| compound | system | theory | remark | E_seg (referenced to the film center, negative if favorable) [eV per Al] |
|---|---|---|---|---|
| substrate-free ZrO2 film with a thickness of 6 cation layers, cut parallel to the (001) plane of the polar Pca21 crystal | polar axis c, 1×2 cell, with 2 × (OH⁻ added on the positive face and H⁺ added on the negative face), doped with 1 Al for Zr and 1 F for O per 53 Å² cell, dopants in the outermost cation layer at the polarization's negative face | LDA on r2SCAN+rVV10 geometries | the same calculation in r2SCAN+rVV10 missed its lab check; includes a rearrangement of a face with the dopants in the middle | -1.140 |